Simulation summary

Ca5Ta4O15 (calcium tantalum oxide) in P-3c1, #165 was studied in r2SCAN, where its electrons per atom (filled shells, Ta 5d) equals 2.4, its band centre from the valence band top (filled shells, Ta 5d) equals -3.71 eV, its electrons per atom (filled shells, O 2p) equals 5.1 and its band centre from the valence band top (filled shells, O 2p) equals -2.22 eV.
Within r2SCAN, Sc2ZrRh5Si2 (scandium zirconium rhodium silicide) in P4/mbm, #127 is found to have an electrons per atom (filled shells, Si 3p) of 2.8 and a band centre from the Fermi level (filled shells, Si 3p) of -4.68 eV.
S4Br2O15 in P1 was studied in r2SCAN+rVV10, where its electrons per atom (filled shells, S 3p) equals 1.4, its band centre from the valence band top (filled shells, S 3p) equals -5.92 eV, its electrons per atom (filled shells, Br 4p) equals 3.6, its band centre from the valence band top (filled shells, Br 4p) equals -3.91 eV, its electrons per atom (filled shells, O 2p) equals 4.7 and its band centre from the valence band top (filled shells, O 2p) equals -2.82 eV.
Ba2CaWN4 (barium calcium tungsten nitride) in Fddd, #70 was studied in r2SCAN, where its electrons per atom (filled shells, Ba 5p) equals 5.9, its band centre from the valence band top (filled shells, Ba 5p) equals -12.28 eV, its electrons per atom (filled shells, W 5d) equals 3.8, its band centre from the valence band top (filled shells, W 5d) equals -3.26 eV, its electrons per atom (filled shells, N 2p) equals 4.4 and its band centre from the valence band top (filled shells, N 2p) equals -1.87 eV.
Within r2SCAN, Ac2RuO6 in P21/c is found to have an electrons per atom (filled shells, Ac 6d) of 1.0, a band centre from the valence band top (filled shells, Ac 6d) of -3.13 eV, an electrons per atom (filled shells, Ac 5f) of 0.4, a band centre from the valence band top (filled shells, Ac 5f) of -2.56 eV, an electrons per atom (filled shells, Ru 4d) of 5.4 and a band centre from the valence band top (filled shells, Ru 4d) of -4.78 eV.
Ba5As2O12S2 in Pm, #6 was studied in r2SCAN, where its electrons per atom (filled shells, Ba 5p) equals 5.9, its band centre from the valence band top (filled shells, Ba 5p) equals -12.10 eV, its electrons per atom (filled shells, As 4s) equals 0.5, its band centre from the valence band top (filled shells, As 4s) equals -9.26 eV, its electrons per atom (filled shells, As 4p) equals 1.2 and its band centre from the valence band top (filled shells, As 4p) equals -5.90 eV.
Li6Po2Se in I4/mmm, #139 was studied in r2SCAN, where its electrons per atom (filled shells, Po 6p) equals 5.3, its band centre from the valence band top (filled shells, Po 6p) equals -1.38 eV, its electrons per atom (filled shells, Se 4p) equals 5.4 and its band centre from the valence band top (filled shells, Se 4p) equals -2.00 eV.
SnP4O12 in C2/c was studied in r2SCAN, where its electrons per atom (filled shells, Sn 5s) equals 0.6, its band centre from the valence band top (filled shells, Sn 5s) equals -7.87 eV, its electrons per atom (filled shells, Sn 5p) equals 1.0, its band centre from the valence band top (filled shells, Sn 5p) equals -5.66 eV, its electrons per atom (filled shells, P 3p) equals 1.1 and its band centre from the valence band top (filled shells, P 3p) equals -5.79 eV.
Y2AuSb4 (yttrium gold antimonide) in P-4m2, #115 was studied in r2SCAN+rVV10, where its electrons per atom (filled shells, Sb 5p) equals 3.5 and its band centre from the Fermi level (filled shells, Sb 5p) equals -2.80 eV.
Within r2SCAN, Ba2SrIn in P4/mmm is found to have an electrons per atom (filled shells, Ba 5p) of 6.0, a band centre from the Fermi level (filled shells, Ba 5p) of -14.41 eV, an electrons per atom (filled shells, In 5s) of 1.7, a band centre from the Fermi level (filled shells, In 5s) of -5.06 eV, an electrons per atom (filled shells, In 5p) of 3.0 and a band centre from the Fermi level (filled shells, In 5p) of -1.00 eV.
Within r2SCAN+U+rVV10, RbAgMnBr6 (rubidium silver manganese bromide) in P312, #149 is found to have an electrons per atom (filled shells, Rb 4p) of 6.0, a band centre from the valence band top (filled shells, Rb 4p) of -9.58 eV, an electrons per atom (filled shells, Ag 4d) of 9.5, a band centre from the valence band top (filled shells, Ag 4d) of -3.87 eV, an electrons per atom (filled shells, Mn 3d) of 5.2 and a band centre from the valence band top (filled shells, Mn 3d) of -3.28 eV.
intermetallic Hf4MnIn3 in P4/mmm, #123 was studied in r2SCAN, where its electrons per atom (filled shells, In 5p) equals 2.3 and its band centre from the Fermi level (filled shells, In 5p) equals -3.13 eV.
TlLuBeS3 (thallium lutetium beryllium sulfide) in Cmcm, #63 was studied in r2SCAN, where its electrons per atom (filled shells, Tl 6s) equals 1.9, its band centre from the valence band top (filled shells, Tl 6s) equals -4.19 eV, its electrons per atom (filled shells, Tl 6p) equals 0.8, its electrons per atom (filled shells, Lu 5d) equals 1.9, its electrons per atom (filled shells, Lu 4f) equals 14 and its band centre from the valence band top (filled shells, Lu 4f) equals -4.05 eV.
Sr2InMoO6 (strontium indium molybdenum oxide) in P21/c, #14 was studied in r2SCAN+U, where its electrons per atom (filled shells, O 2p) equals 5.1 and its band centre from the valence band top (filled shells, O 2p) equals -3.56 eV.
Within r2SCAN+U, K2Mn3(SO4)3(OH)2·2H2O in Cmc21, #36 is found to have an electrons per atom (filled shells, S 3p) of 1.2, a band centre from the valence band top (filled shells, S 3p) of -7.49 eV, an electrons per atom (filled shells, O 2p) of 5.0 and a band centre from the valence band top (filled shells, O 2p) of -4.36 eV.
GdScS3 in Pnma was studied in r2SCAN, where its electrons per atom (filled shells, Gd 5d) equals 1.7, its electrons per atom (filled shells, Gd 4f) equals 7.1, its band centre from the valence band top (filled shells, Gd 4f) equals -4.61 eV, its electrons per atom (filled shells, Sc 3d) equals 1.6, its electrons per atom (filled shells, S 3p) equals 4.8 and its band centre from the valence band top (filled shells, S 3p) equals -2.20 eV.
Within r2SCAN, intermetallic LaYMg2Ni8 in R3m, #160 is found to have an electrons per atom (filled shells, La 5d) of 3.1, a band centre from the Fermi level (filled shells, La 5d) of -2.65 eV, an electrons per atom (filled shells, La 4f) of 0.3, a band centre from the Fermi level (filled shells, La 4f) of -1.70 eV, an electrons per atom (filled shells, Y 4d) of 2.7 and a band centre from the Fermi level (filled shells, Y 4d) of -2.52 eV.
Within r2SCAN+rVV10, Tl6WCl12 (thallium tungsten chloride) in R-3, #148 is found to have an electrons per atom (filled shells, Tl 6s) of 1.9, a band centre from the valence band top (filled shells, Tl 6s) of -3.29 eV, an electrons per atom (filled shells, Tl 6p) of 0.9, an electrons per atom (filled shells, W 5d) of 4.3, an electrons per atom (filled shells, Cl 3p) of 5.3 and a band centre from the valence band top (filled shells, Cl 3p) of -2.71 eV.
Within r2SCAN, Hf3Zr3FeSn2 in P-62m is found to have an electrons per atom (filled shells, Sn 5s) of 1.3, a band centre from the Fermi level (filled shells, Sn 5s) of -7.90 eV, an electrons per atom (filled shells, Sn 5p) of 3.0 and a band centre from the Fermi level (filled shells, Sn 5p) of -2.71 eV.
Within r2SCAN, Zr4InAlC2 (zirconium indium aluminum carbide) in P-6m2, #187 is found to have an electrons per atom (filled shells, Zr 4d) of 2.9, a band centre from the Fermi level (filled shells, Zr 4d) of -2.30 eV, an electrons per atom (filled shells, In 5s) of 1.2, a band centre from the Fermi level (filled shells, In 5s) of -5.15 eV, an electrons per atom (filled shells, In 5p) of 2.2 and a band centre from the Fermi level (filled shells, In 5p) of -2.18 eV.
Mn2FeTi3(PO4)6 in R3 was studied in r2SCAN+U, where its electrons per atom (filled shells, Mn 3d) equals 5.1, its band centre from the valence band top (filled shells, Mn 3d) equals -4.00 eV, its electrons per atom (filled shells, Fe 3d) equals 6.1, its band centre from the valence band top (filled shells, Fe 3d) equals -3.45 eV, its electrons per atom (filled shells, Ti 3d) equals 1.9 and its band centre from the valence band top (filled shells, Ti 3d) equals -6.53 eV.
Within r2SCAN+rVV10, ZrTe3 (zirconium telluride) in P21/m, #11 is found to have an electrons per atom (filled shells, Zr 4d) of 3.0, a band centre from the Fermi level (filled shells, Zr 4d) of -2.38 eV, an electrons per atom (filled shells, Te 5s) of 1.8, a band centre from the Fermi level (filled shells, Te 5s) of -11.11 eV, an electrons per atom (filled shells, Te 5p) of 4.2 and a band centre from the Fermi level (filled shells, Te 5p) of -2.71 eV.
Within r2SCAN, CoPt3Sb8 in R-3 is found to have an electrons per atom (filled shells, Co 3d) of 8.0, a band centre from the Fermi level (filled shells, Co 3d) of -1.37 eV, an electrons per atom (filled shells, Pt 5d) of 9.0, a band centre from the Fermi level (filled shells, Pt 5d) of -3.69 eV, an electrons per atom (filled shells, Sb 5s) of 1.7 and a band centre from the Fermi level (filled shells, Sb 5s) of -9.16 eV.
Within r2SCAN+rVV10, C19H16BrNO in P21, #4 is found to have an electrons per atom (filled shells, C 2p) of 2.8, a band centre from the valence band top (filled shells, C 2p) of -5.05 eV, an electrons per atom (filled shells, H 1s) of 0.7, a band centre from the valence band top (filled shells, H 1s) of -6.25 eV, an electrons per atom (filled shells, O 2p) of 4.6 and a band centre from the valence band top (filled shells, O 2p) of -4.31 eV.